DFT results

With BLYP, we obtain for CaPt3Si2 (#191) a lowest optical-branch frequency at the BZ center (negative for an imaginary mode) of -71.82 cm⁻¹.